DFT results

Task: estimate the r²SCAN+rVV10 result for matlockite-type BaHCl(001) on tetragonal BaHI(001).
Answer: interface separation energy 0.16 J/m², shortest distance across the interface 3.60 Å and interface dipole Δ -0.05 eV

Task: estimate the r²SCAN+rVV10 result for F-43m InP(110) on F-43m AlAs(110).
Answer: interface separation work (W$_{sep}$) 1.90 J/m², minimum film–substrate interatomic distance 2.35 Å and interface dipole Δ -0.02 eV

Task: estimate the r²SCAN+rVV10 result for P63/mmc Zr3Al3C5(0001) on F-43m CdTe(111)B (remark: this method failed a lab check: work of separation).
Answer: interface separation energy 1.27 J/m²

Q: What does r²SCAN+rVV10 give for rhombohedral Bi$_{2}$Te$_{3}$(0001) on InSe(0001) [P6$_{3}$/mmc]?
A: The interface separation energy is 0.20 J/m², the shortest distance across the interface is 3.61 Å and the interface dipole Δ is -0.01 eV.

Q: What does r²SCAN+rVV10 give for cubic Laves phase MgCu$_{2}$(111) on face-centered cubic Ag(111)?
A: The interface separation energy is 2.68 J/m², the shortest distance across the interface is 2.65 Å and the Φ(MgCu$_{2}$) − Φ(Ag) is -0.02 eV.

Q: What does r²SCAN+rVV10 give for t-ZrO$_{2}$(001) on orthorhombic Si$_{2}$N$_{2}$O(110)?
A: The interface separation energy is 2.65 J/m², the shortest distance across the interface is 1.66 Å and the interface dipole Δ is -0.45 eV.

Task: estimate the r²SCAN+rVV10 result for I41/amd Sn(110) on Fm-3m Rb2O(111) (remark: this method failed a lab check: work of separation).
Answer: interface separation energy 0.48 J/m²

Task: estimate the r²SCAN+rVV10 result for two-layer MnI$_{2}$.
Answer: separation work 0.201 J/m², shear stiffness K$_{s}$ 8.8 GPa/nm and van der Waals gap (nucleus to nucleus) 3.532 Å

Q: What does r²SCAN+rVV10 give for Cmcm InVO4(010) on P21/c SrNb2O6(101)?
A: The interface separation energy is 1.50 J/m², the shortest distance across the interface is 2.09 Å and the interface dipole Δ is 1.11 eV.

Q: What does r²SCAN+rVV10 give for orthorhombic CuSe$_{2}$(101) on cubic ZrIr$_{3}$(100)?
A: The interface separation energy is 3.50 J/m², the shortest distance across the interface is 2.50 Å and the Φ(CuSe$_{2}$) − Φ(ZrIr$_{3}$) is 0.52 eV.

Task: estimate the r²SCAN+rVV10 result for Sn(100) deposited on InTaO$_{4}$(010) (wolframite type) (remark: this method failed a lab check: a work of adhesion's change between two substrates).
Answer: work of interfacial separation per unit area 0.72 J/m² and work of adhesion W$_{ad}$ (at most 2γ_metal) 0.72 J/m²

Q: What does r²SCAN+rVV10 give for Ag(001) deposited on Sr-terminated SrMoO$_{3}$(001) (cubic perovskite type)?
A: The work of interfacial separation per unit area is 0.98 J/m², the work of adhesion W$_{ad}$ (at most 2γ_metal) is 0.98 J/m² and the equilibrium wetting angle θ$_{eq}$ is 104 deg.

Task: estimate the r²SCAN+rVV10 result for Pm-3m TaIr3(100) on I4/mcm Cr5B3(001).
Answer: interface separation energy 6.89 J/m², shortest distance across the interface 2.45 Å and Φ(TaIr$_{3}$) − Φ(Cr$_{5}$B$_{3}$) 0.61 eV

Task: estimate the r²SCAN+rVV10 result for B2 ThTe(110) on rhombohedral InGaZnO$_{4}$(11$\bar{2}$0) (remark: this method failed a lab check: work of separation).
Answer: interface separation energy 2.56 J/m²

Q: What does r²SCAN+rVV10 give for K(110) deposited on WSi$_{2}$(001) (molybdenum disilicide type)?
A: The work of interfacial separation per unit area is 1.08 J/m², the work of adhesion W$_{ad}$ (at most 2γ_metal) is 0.26 J/m², the equilibrium wetting angle θ$_{eq}$ is 0 deg and the interfacial spacing d is 2.53 Å.

Q: What does r²SCAN+rVV10 give for tetragonal MoSi$_{2}$(001) on fcc Cu(100)?
A: The interface separation energy is 3.44 J/m², the shortest distance across the interface is 2.26 Å and the Φ(MoSi$_{2}$) − Φ(Cu) is -0.07 eV.